First-principles data

RhAuIn4 [P4/mmm]
functional: DFT-r2SCAN
incompressibility: 90 GPa

tetragonal BaPRh<sub>2</sub>Sn [I4mm]
functional: DFT-r2SCAN
incompressibility: 72 GPa

Ba2La4As3O2 [I4/mmm]
functional: r2SCAN+rVV10
incompressibility: 62 GPa

cubic Rh<sub>7</sub>Sn<sub>6</sub>Y<sub>4</sub> [Im-3m]
functional: DFT-r2SCAN
incompressibility: 127 GPa

orthorhombic CuPtS<sub>2</sub>Sb [Cmc2<sub>1</sub>]
functional: DFT-r2SCAN
incompressibility: 105 GPa

monoclinic AuS<sub>2</sub>Sc<sub>6</sub>Se<sub>3</sub> [C2/m]
functional: DFT-r2SCAN
incompressibility: 86 GPa

triclinic La<sub>4</sub>O<sub>22</sub>Si<sub>4</sub>V<sub>5</sub> [P-1]
functional: r2SCAN+U
incompressibility: 163 GPa

Ca2Fe6P5 [I4/mmm]
functional: DFT-r2SCAN
incompressibility: 67 GPa